| compound | space group | functional | average electron effective mass [m_0] |
|---|---|---|---|
| Ga3P2As | Imm2, No. 44 | DFT-PBE | 0.07 |